With r2SCAN on r2SCAN+rVV10 geometries, we obtain for intact adsorbed Pt(MeCp)Me3 on O-precovered Ru(0001) (0.25 ML, hcp sites, 2×2) (at a coverage of 0.99/nm²) (remark: partly dissociated, with a bond stretched by over 18%) a work function after adsorption of 4.06 eV.